DFT results

- (112)-oriented γ''-NbNi3 surface: PET-MAD, on structures that it relaxed and DFT didn't (remark: on (112), O next to Nb, H to Ni) energy of H2O's fragments side by side by a learned potential, which relaxed the structures -1.79 eV
- NaYZr2N4 [R-3m, no. 166]: DFT-PBEsol bulk modulus 141 GPa
- ordered BaGe0.5Si0.5 [Amm2, no. 38]: r²SCAN+rVV10 volume 32 Å³ per atom
- CuNbO3 [C2/m, no. 12]: r²SCAN+rVV10, without spin-orbit coupling, over all directions electron effective mass 4.07 electron masses
- ZrCrSi [P4/nmm, no. 129]: DFT (r2SCAN) volume 17 Å³ per atom
- rock-salt TaC [Fm-3m], face: (1 1 1): DFT (r2SCAN) mean surface energy of the equilibrium shape 1.68 J/m², share of the equilibrium shape on its main form of face 100 %, flatness of the equilibrium shape 1, elongation of the equilibrium shape 1, sphericity of the equilibrium shape 0.81, formation energy of a 5 nm particle -0.507 eV per atom; vs expt.: TaC (phase not stated): mean surface energy 1.29 J/m² (1373 K)
- Ni3PdSe2 [Pmma, no. 51]: DFT (r2SCAN) (remark: the magnetic order is undecided) largest atomic moment 0.56 μB, magnetisation 0.00 T, size of the spin polarisation at Fermi level 0.00 %, lead of parallel spins over the best other order -4 meV per magnetic atom
- Na3La(O2)3 [P1, no. 1]: G0W0 with spin-orbit coupling calculated band gap 6.4 eV
- Na2GaAlSe4 [I-42m, no. 121]: hybrid DFT (HSE06) magnetic moment 0.0 μB per atom
- (015)-oriented Nb3B4 surface [Immm, no. 71]: DFT (r2SCAN) work function 4.5 eV; vs expt.: Nb3B4 (Immm): work function 3.89 eV (298 K)
- NaPd3AsP5 [C2/c, no. 15]: DFT (r2SCAN) mean surface energy of the equilibrium shape 0.84 J/m², share of the equilibrium shape on its main form of face 52 %, flatness of the equilibrium shape 2.12, elongation of the equilibrium shape 1.03, formation energy of a 5 nm particle -0.342 eV per atom
- InSi24Sb8 [P-3m1, no. 164]: DFT (r2SCAN) formation energy 0.1 eV per atom